Computed values

Compound, Symmetry, Theory, Result
Pd2SnSb, "P-6m2, #187", DFT-r2SCAN, shortest Pd–Sb distance 2.74 Å; shortest Pd–Sn distance 2.74 Å
C6H14O2S2, P-1, r²SCAN+rVV10, E above hull 140 meV/atom; E_coh 4.04 eV per atom; crystal density 1.42 g cm⁻³
Ba6SrMg5, "Immm, #71", DFT-r2SCAN, 5d-projected local density of states at the Fermi level per eV per barium atom 1.21; 4d-projected local density of states at the Fermi level per eV per strontium atom 1.07
Tl2Zr2S5, "C2/c, #15", r²SCAN+rVV10, shortest Zr–S distance 2.42 Å; shortest Tl–S distance 3.03 Å
La2Cu2Au3, "Cmcm, #63", DFT-r2SCAN, ε_2^inter(0.5 eV) 79; ε_2^inter(0.75 eV) 57; ε_2^inter(1 eV) 41; ε_2^inter(1.25 eV) 29; ε_2^inter(1.5 eV) 21; ε_2^inter(2 eV) 13
Cu2HgSnTe2Se2, "C2, #5", DFT-HSE06, calculated smallest valence-to-conduction band separation at the same k-point 0.37 eV; calculated E_gap with SO coupling 0.24 eV; calculated lowest direct bandgap including spin-orbit interaction 0.24 eV
Li2ScHfPd2In2, "P-4m2, #115", DFT-r2SCAN, ω_p 2.69 eV; √⟨v_F²⟩ 3.24 ×10⁵ m/s; interconnect figure of merit ρλ 23.6 ×10⁻¹⁶ Ω m²; smallest intraband plasma frequency 2.43 eV; maximum plasma energy ħω_p 2.81 eV; ρ_0λ along the best axis 22.0 ×10⁻¹⁶ Ω m²
HfTi2Ir2In3, "Amm2, #38", DFT-r2SCAN, 5d-projected local density of states at the Fermi level per eV per hafnium atom 0.27; 3d-projected local density of states at the Fermi level per eV per titanium atom 0.48; 5d-projected local density of states at the Fermi level per eV per iridium atom 0.11; 5s-projected local density of states at the Fermi level per eV per indium atom 0.015; 5p-projected local density of states at the Fermi level per eV per indium atom 0.11
TiPdCuIn, "F-43m, #216", DFT-r2SCAN, volume per atom 15.7 A^3/atom
MnTiO4, "P2/c, #13", r²SCAN+U, m*_h (16° off [101]) 1.7 m₀; m*_h (10° off [10−1]) 4.2 m₀; hole effective mass along b 15 m₀
Y4RhAu3, "P4/mmm, #123", DFT-r2SCAN, shear modulus of elasticity 33.4 GPa; E-modulus 90.2 GPa; Poisson's ratio 0.35; crystal density 9.79 g cm⁻³; bulk modulus 99.6 GPa; universal anisotropy 0.03
ScZr2, C2/m, DFT-r2SCAN, ratio of absorption cross-section to particle volume for a small sphere suspended in water at wavelengths of 400 to 700 nm 13 μm²/μm³; ratio of absorption cross-section to particle volume for a small sphere suspended in water at wavelengths of 700 to 1350 nm 4.5 μm²/μm³
NbRhGe, "P-6m2, #187", DFT-r2SCAN, n(Nb 4d) per atom summed over filled states 4.2; centre of gravity of the occupied Nb 4d states with respect to the Fermi energy -2.75 eV; n(Rh 4d) per atom summed over filled states 8.3; centre of gravity of the occupied Rh 4d states with respect to the Fermi energy -3.29 eV; n(Ge 4s) per atom summed over filled states 1.3; centre of gravity of the occupied Ge 4s states with respect to the Fermi energy -9.58 eV
Ca2La2CuTi3O12, "P4/mmm, #123", DFT-r2SCAN, m_e* 0.65 m₀
Zr3NiIr2ZnGa2, "Amm2, #38", DFT-r2SCAN, ω_p 3.30 eV; √⟨v_F²⟩ 3.62 ×10⁵ m/s; interconnect figure of merit ρλ 18.5 ×10⁻¹⁶ Ω m²; smallest intraband plasma frequency 2.01 eV; maximum plasma energy ħω_p 4.86 eV; ρ_0λ along the best axis 9.52 ×10⁻¹⁶ Ω m²
Hf2Rh5Pt, "Pbam, #55", DFT-r2SCAN, D(E_F) 0.60 per eV per atom